Calculated properties

At the HSE06 level, a complex of S incorporated on the O sublattice and Si incorporated on the Zn sublattice (S_O–Si_Zn) in wurtzite zinc(II) oxide (P6_3mc, #186) shows a defect magnetic moment μ in the q = +2 state of 0 μB. According to r²SCAN, Fe and Si on each other's sites in Fe11Si5 (Pm-3m) (charge: 0) has a site-exchange energy for two neighboring atoms of -0.74 eV. At the r2SCAN with HSE06 band edges level, Pb incorporated on the Bi sublattice (Pb_Bi) in Bi6SeO12 (R-3, #148) shows a zero-phonon line energy E_ZPL for capture of an electron by the defect with charge 0 of 2.14 eV, a d_FC (electron capture, initial charge state 0) of 0.83 eV, an average phonon energy for electron capture in charge state 0 of 48 meV, a HR factor S, lower limit (e⁻ capture, charge state 0) of 17.3, a classical electron capture barrier for charge state 0 of 0.52 eV and a luminescence band maximum for radiative capture of an electron by the defect with charge 0 of 1.31 eV. At the r²SCAN level, the (110) surface plane of Co3Al2B2 (Cmmm, #65) (outermost layer half a layer of Co, subsurface Co and B) shows a local moment on the cobalt atoms nearest the surface of 1.60 μB. At the r2SCAN with HSE06 band edges level, Al incorporated on the Be sublattice (Al_Be) in Zn2BeO3 (Imm2, #44) shows a (+1/0) donor level above the valence band of 3.52 eV and a donor ionization energy (+1/0) of 0.06 eV. At the r2SCAN+rVV10 with HSE06 band edges level, Sn incorporated on the Bi sublattice (Sn_Bi) in BiInS3 (P2_1/m, #11) (remark: further charges may be stable) shows a free-to-bound emission linewidth at room temperature (hole capture in charge state -1) of 0.33 eV. According to r²SCAN, a chemically disordered alloy of Zr2Si0.5Co0.5 (I4/mcm, #140) has an atomic volume of 19.0 A^3/atom. At the r2SCAN+rVV10 with HSE06 band edges level, a S antisite on the Mo site (S_Mo) in WMoS4 (Amm2, #38) shows a zero-phonon line (ZPL) for hole capture at q = -1 of 0.81 eV, a Franck–Condon shift for hole capture at charge -1 of 0.11 eV, a mean energy of the phonons coupled to hole capture by a centre of charge -1 of 18 meV, a classical hole capture barrier (q = -1) of 1.11 eV, a luminescence band maximum for radiative capture of a hole by the defect with charge -1 of 0.70 eV and a free-to-bound emission linewidth at room temperature (hole capture in charge state -1) of 0.18 eV. At the HSE06 level, the (010) surface plane of Ca3SiN3F (C2/c, #15) (outermost layer 2 Ca, subsurface 2 N, from the bulk band edges) shows an IP of 2.90 eV. According to r²SCAN, the (100) surface plane of skutterudite iridium triarsenide (outermost layer half a layer of As, subsurface As and Ir) has a displacement of surface arsenic atoms away from the middle of the slab of -0.60 Å. According to r²SCAN, the (0001) surface plane of BaAgZn (P-6m2, #187) (outermost layer Ba, subsurface AgZn) has a vacuum work function of 2.42 eV. At the r2SCAN+rVV10 with HSE06 band edges level, As incorporated on the Te sublattice (As_Te) in InGeTe3 (P-31m, #162) (defect formation energy minimized over growth conditions) (remark: further charges may be stable) shows a defect formation energy of the +3 charge state for E_F at the valence band edge of 1.07 eV, a defect formation energy of the +2 charge state for E_F at the valence band edge of 0.79 eV, a defect formation energy of the +1 charge state for E_F at the valence band edge of 1.07 eV and a defect formation energy of the -1 charge state for E_F at the valence band edge of 1.37 eV. At the r²SCAN level, the (100) surface plane of Nb2VSe4 (C2/m, #12) (outermost layer half a layer of V, subsurface Se) shows a vacuum work function of 3.48 eV. According to r²SCAN, the aluminum–rhodium anti-site defect pair in Zr6Rh7Al16 (Fm-3m, #225) (charge: 0) has a site-exchange energy for two neighboring atoms of 1.42 eV. At the HSE06 level, a complex of C incorporated on the O sublattice and Mo incorporated on the In sublattice (C_O–Mo_In) in bixbyite indium(III) oxide (Ia-3, #206) (remark: C_O–Mo_In(+6) has rearranged away from the named sites; C_O–Mo_In(+6) may not be converged; the host may rearrange around C_O–Mo_In(+6); a level of C_O–Mo_In may be missing) shows a defect magnetic moment μ in the q = +6 state of 1 μB. At the HSE06 level, a complex of C incorporated on the O sublattice and Zr incorporated on the Ga sublattice (C_O–Zr_Ga) in beta-gallium(III) oxide (C2/m, #12) shows a metastable (+3/+2) triple donor level above the valence band of 1.91 eV, a metastable (+3/+2) triple donor level below the conduction band of 2.28 eV, a metastable (+2/+1) double donor level above the valence band of 1.94 eV, a metastable (+2/+1) double donor level below the conduction band of 2.25 eV, a metastable (+1/0) donor level above the valence band of 3.46 eV and a metastable donor ionization energy (+1/0) of 0.72 eV.